{"formula": "RhAl", "sg": "Pm-3m", "case": "dissolved Cd, rich limits set by the pure elements or spontaneous vacancies, ignoring other compounds", "xc": "RPBE on r2SCAN geometries", "remark": "the same calculation in r2SCAN missed its lab check; may not be converged with the cell's size; this route is in doubt", "equilibrium activation energy of diffusion by Rh vacancies, from its most stable site (Rh-rich) [eV]": 7.86, "equilibrium activation energy of diffusion by Rh vacancies, from its most stable site (Al-rich) [eV]": 3.10}